r2SCAN+rVV10 run on KSrCl3 (space group R-3) finished: cell volume per atom = 33.0 Å3/atom